Crystal	Space group	Theory	Refractive index	Birefringence
Na2SiN2	Ibam	r2SCAN, of the electrons alone, at long wavelengths	1.871	0.144